Q: What does DFT (r2SCAN) give for MoSi2 (I4/mmm, tetragonal) (C11b crystal, one-dimensional strain along the normal to (100), laterally clamped) (remark: past the first instability in r2SCAN)?
A: The in-plane normal stress along [010] at maximum stress (tension positive) is 12.8 GPa, the in-plane normal stress component orthogonal to [010] at the stress maximum (positive if tensile) is 10.9 GPa, the minimum Si–Si distance at maximum stress among atoms that are neighbors in the unstrained crystal is 2.52 Å, the largest separation of initially neighboring silicon atoms at the highest stress reached is 2.87 Å, the shortest interatomic distance d(Mo–Si) at the highest stress for pairs that were neighbours before straining is 2.65 Å and the max. Mo-Si interatomic distance at max. stress (zero-strain neighbor list) is 2.81 Å.

Task: estimate the r2SCAN-D4//PBE0-D3(BJ) result for the gas-phase reaction AlMe2Et → AlHMe2 + C2H4 (remark: not checked against measurements).
Answer: ΔrH(298 K) 126.8 kJ mol⁻¹

Q: What does r2SCAN+rVV10 give for perovskite SrTiO3 ((111) film at +3% biaxial strain, space group Cc) (remark: not checked against measurements)?
A: The total-energy difference (strained minus stress-free cell) is 105.4 meV per formula unit and the average in-plane normal stress (positive in tension) is 8.9 GPa.

Task: estimate the LAK on r2SCAN geometries result for a Zn atom (bonded to 4 O at 1.92 to 2.02 Å) in amorphous InGaZnO4 of low density (5.53 g/cm³) (defect-free, quenched sample 6) (remark: such values missed their lab check; a learned potential made the glass).
Answer: ⁶⁷Zn quadrupolar coupling constant C_Q 21.2 MHz

Q: What does PBE0-D3(BJ) on r2SCAN+rVV10 geometries give for one H2 molecule in glassy SiO2 of low density (at one cell's limiting aperture, a ring window of 9 Si and 9 O atoms, centered 2.32 Å from the closest atom of the undeformed glass, nearest contact H–O 2.15 Å) (remark: not checked against measurements; the glass is a bond-switching model)?
A: The bottleneck energy of the easiest permeation path through the glass, relative to the permeant in vacuum is 0.15 eV and the activation energy for diffusion, from the most stable site to the top of the easiest path through the glass is 0.29 eV.

Q: What does DFT (r2SCAN) give for a C dangling bond (backed by three Si, a C adatom over a second-layer C) near the interface of nitrided SiO2 on the polar faces of 4H-SiC (0.5 Å into the amorphous SiO2 from interface 1, the Si face, (0001), of 4H-SiC against nitrided SiO2, total charge +1, reaction: C-H + H in a bond of the channel → bare C + H2) (remark: one path at one site in one model; the bonds that change differ from those named; an end point may not be fully relaxed; more than one step, with one saddle converged; the same calculation in HSE06 missed its lab check)?
A: The forward energy barrier is 1.23 eV.

Q: What does RPBE-D3//r2SCAN+rVV10 give for AlMe2Cl adsorbed on diamond(100)-(2×1), with one H on each dimer atom (coverage 0.99 per nm², intact) (remark: not checked against measurements)?
A: The adsorption energy relative to ½ [AlMe2Cl]2 is 0.14 eV.

Task: estimate the r2SCAN+rVV10 result for the reaction N-H* + HfCl4 → N-HfCl3* + HCl at a full inhibitor layer of HCOOH (bound by HCOOH + NH2* → CHO2* + NH3; 4.3 per nm²), less one molecule per cell, on amorphous Si3N4 film surface with NH2 and NH site densities of 4.3 and 4.3 nm⁻², respectively (1.16 nm² supercell) (remark: not checked against measurements; its edge-sharing tetrahedra may be unusually reactive; one patch of a glass that a learned potential made; the slab has a lower form).
Answer: transition-state energy referenced to the reactants at infinite separation -0.03 eV, ΔE‡ (from the adsorbed state) 1.55 eV, ETS(inhibited) − ETS(uninhibited), each at its best site 1.26 eV, reaction energy from the separated reactants to the adsorbed products -0.18 eV and reaction energy from the separated reactants to the separated products 0.31 eV

Task: estimate the HISS result for an O vacancy with added NH near the interface of amorphous Al2O3 on amorphous InGa3Zn2O8 (0.7 Å into the amorphous Al2O3 from interface 1) (remark: one site in one model; includes a wider rearrangement of the stack; not checked against measurements).
Answer: binding energy of NH at the defect relative to a free NH radical (positive if bound), same charge +1 before and after 4.30 eV and binding energy of NH at the defect relative to a free NH radical (positive if bound), same charge 0 before and after 7.48 eV

Task: estimate the r2SCAN-D4//ωB97X-D3(BJ) result for gaseous MoF3Cl⁻ (quartet, anion of: chlorotrifluoromolybdenum) (remark: the doublet is spin-contaminated, so the true gap may differ much).
Answer: doublet–quartet electronic energy gap (ED − EQ) 0.38 eV

Task: estimate the HSE06 on r2SCAN geometries result for an O atom (neighbours Zn at 1.89 Å (which has 5 O), Zn at 2.06 Å (5 O), In at 2.14 Å (5 O), In at 2.47 Å (5 O); 2.85 Å from the defect) at interstitial H (charge -1; as H on metal; nearest metals In at 1.8 Å, In at 1.9 Å, Ga at 2.8 Å, In at 3.4 Å and Ga at 3.5 Å) in amorphous In-Ga-Zn oxide (In:Ga:Zn = 2:1:1) (remark: such values missed their lab check; a learned potential made the glass; usually not the lowest form at this charge).
Answer: ¹⁷O NMR quadrupolar coupling parameter C_Q 2.26 MHz and EFG tensor asymmetry 0.45

Q: What does TASK give for substitutional magnesium (Mg_Ga) near the interface in an amorphous HfO2-on-InGa3Zn2O8 stack, both layers amorphous (a-InGa3Zn2O8 side of interface 1, d = 2.9 Å) (remark: one site in one model; shallow levels aren't counted)?
A: The equilibrium charge state for EF = E_VBM of a-InGa3Zn2O8 is 1 e and the stable charge state at the CBM of amorphous InGa3Zn2O8 is -1 e.

Q: What does RPA@PBEsol//r2SCAN+rVV10 give for SiCl4 adsorbed on hydroxylated monoclinic HfO2(001), with 7.6 bridging OH per nm² (coverage 0.95 per nm², intact) (remark: not checked against measurements)?
A: The adsorbate binding energy Eb (more negative = stronger binding) is -1.38 eV.

Task: estimate the r2SCAN+rVV10 on rescaled r2SCAN geometries result for O(i) in IrSi (Pnma, orthorhombic) (lowest-energy site, O referenced to H2O with H2 as by-product) (remark: not checked against measurements).
Answer: dissolution energy neglecting zero-point vibrations 2.53 eV and ZPE-corrected solution energy (ZPE from r2SCAN) 2.32 eV

Task: estimate the DFT (r2SCAN) result for an O atom (neighbours Ga at 1.81 Å (which has 4 O), Ga at 1.85 Å (4 O), Zn at 1.99 Å (4 O)) in gallium zinc oxide (amorphous, 5 Ga per 1 Zn) (defect-free quenched configuration #2) (remark: not checked against measurements; a learned potential made the glass).
Answer: O 1s XPS binding energy shift (initial-state approximation) referenced to the mean of all O sites in the defect-free film 0.17 eV

Task: estimate the r2SCAN-D4/SMD//B3LYP-D4 with 12 explicit outer waters result for the aqueous equilibrium [Fe(C2O4)2(H2O)2]⁻ + C2O4²⁻ ⇌ [Fe(C2O4)3]³⁻ + 2 H2O (ligand, in any protonation state: oxalate) (remark: the same calculation in ωB97M-V/SMD missed its lab check; the method's mean absolute error on like measurements is 1.9 log units).
Answer: log K for binding at 25 °C 2.9